We ran ωB97M-V//ωB97X-D3(BJ) on gaseous WCl5⁻ (anion of: tungsten pentachloride) and found that its ground-state spin multiplicity is 3.

When the gas-phase dissociative ionization e⁻ + WPhF5 → WPhF4 + F⁺ + 2 e⁻ is calculated with r2SCAN-D4//ωB97X-D3(BJ) (remark: not checked against measurements), the thermochemical threshold energy at 0 K is 21.97 eV.

When wurtzite AlN with Mg on 4.17% of the cation sites and Sn on 4.17% of the cation sites (stress-free, one quasi-random Al44Mg2Sn2N48 cell) is calculated with DFT-LDA, the static permittivity perpendicular to c (at fixed strain) is 8.26 and the static permittivity along c (at fixed strain) is 9.81.

We ran r2SCAN on HSE06 geometries on Ta_Hf in monoclinic HfO2 (charge -1, spin 1, about C1 symmetry, nucleus: O with 2 Hf at 2.00 to 2.07 Å and 1 Ta at 2.11 Å, 2.11 Å from the atom with the most spin) (remark: in a test radical the isotropic part was over 25% off the all-electron value) and found that its isotropic ¹⁷O hyperfine coupling a is -0.76 MHz and its axial ¹⁷O hyperfine coupling b (A∥ = a + 2b) is -1.59 MHz.

We ran hybrid DFT (HSE06) on B on C's site next to interstitial F in 4H-SiC [P63mc] (4H polytype, charge +1, spin 1/2, on the quasi-cubic site of C, about Cs symmetry, nucleus: F with 1 B at 1.43 Å and 1 Si at 1.68 Å, part of the defect, 1.43 Å from the atom with the most spin) (remark: in a test radical the isotropic part was over 25% off the all-electron value) and found that its isotropic ¹⁹F hyperfine coupling a is 182 MHz and its axial ¹⁹F hyperfine coupling b (A∥ = a + 2b) is 75.9 MHz.

We ran rev-vdW-DF2 on Ti(NMe2)4 adsorbed on Ru(0001), with a full layer of H in fcc hollows (adsorbed as the whole molecule, 0.99 per square nanometre) (remark: not checked against measurements; at best metastable, as a reacted form is lower in r2SCAN+rVV10) and found that its adsorption energy (negative if bound) is -0.80 eV.

When an O atom (bonded to 4 In; 3.52 Å from the defect) at an O vacancy holding two H (charge 0; as two H on metals; the missing O was bonded to 2 In and 2 Zn; nearest metals In at 1.9 Å, In at 2.2 Å, Zn at 2.3 Å, Zn at 2.3 Å and Ga at 3.4 Å) in low-density amorphous structure of InGaZnO4 at 5.24 grams per cubic centimetre is calculated with DFT (r2SCAN) (remark: such values missed their lab check; a learned potential made the glass), the quadrupole coupling C_Q of ¹⁷O is -2.22 MHz and the field-gradient asymmetry η is 0.71.

We ran ωB97M-V//PBE0-D3(BJ) on the gas-phase reaction HfCp(OiPr)3 → HfCp(OiPr)2 + OiPr (remark: not checked against measurements) and found that its bond dissociation enthalpy at 298 K is 475.4 kJ/mol, its Gibbs energy of reaction at 298 K and 1 bar is 415 kJ/mol, its Gibbs energy of reaction at 500 K and 1 bar is 372 kJ/mol and its Gibbs energy of reaction at 700 K and 1 bar is 329 kJ/mol.

We ran DD-PBE0 on substitutional N on the O site in amorphous Ga-Zn-O (Ga:Zn = 1:2) (at an O position whose bonds to Zn were 1.90, 1.92, 1.95 and 2.04 Å long before the defect was created) (remark: a learned potential made the glass; not checked against measurements, and a related check on crystals missed; one site in one model) and found that its reaction energy of filling the O vacancy (negative if favourable) (from ½N2, charge 0 when empty and -1 when filled, Fermi level at the conduction band minimum) is -0.14 eV and its reaction energy of filling the O vacancy (negative if favourable) (from ½N2, charge +2 when empty and -1 when filled, Fermi level at the conduction band minimum) is -1.88 eV.

We ran DFT (r2SCAN) on a Zn atom (bonded to 4 O; 2.84 Å from the defect) at interstitial H (charge +1; as a hydroxyl; nearest metals Ga at 2.5 Å, In at 2.7 Å, Ga at 2.8 Å, Zn at 2.8 Å and In at 2.9 Å) in amorphous oxide with a metal composition of In:Ga:Zn = 2:2:1 (remark: not checked against measurements; a learned potential made the glass; without the cell's charged background, about 0.2 eV higher per unit of positive charge; with the core hole its sign may differ) and found that its initial-state Zn 1s binding-energy shift (relative to its element's mean in the defect-free film) is -0.45 eV and its initial-state Zn 1s binding-energy shift (relative to the same atom without the defect) is 0.06 eV.

We ran DD-RSH-CAM on Fe_Ge in zinc blende GeSi and found that its distance from the Fe atom to its nearest neighbour, Si (charge 0) is 2.42 Å, its displacement of the Fe atom from the lattice site (charge 0) is 0.07 Å, its distance from the Fe atom to its nearest neighbour, Si (charge -1) is 2.40 Å, its displacement of the Fe atom from the lattice site (charge -1) is 0.04 Å, its distance from the Fe atom to its nearest neighbour, Si (charge -2) is 2.38 Å and its displacement of the Fe atom from the lattice site (charge -2) is 0.06 Å.

When Si-terminated CoSi2(111) slab carrying adsorbed Co(CH3N(CH3)CH2CHN(CH3)CH3) is calculated with rev-vdW-DF2, the net Bader charge on the adsorbate is 0.06 e, the work function change on adsorption (one adsorbate per 1.12 nm²) is -2.01 eV and the highest harmonic wavenumber of the adsorbate is 3058 cm-1.